| formula | symmetry | system | method | remark | result |
|---|---|---|---|---|---|
| Co₂Ni₃Cu₂ | Cm, No. 8 | - | vdW-DF-C09 | doubtful: it includes the strain energy of another functional's geometry | formation energy 0.05 eV per atom |
| (112̄0)-oriented BaCo₂F₆ surface | P3̄1m, No. 162 | film thickness 10.6 Å | r2SCAN+rVV10 | doubtful: it includes the strain energy of another functional's geometry | surface energy 0.62 J/m² |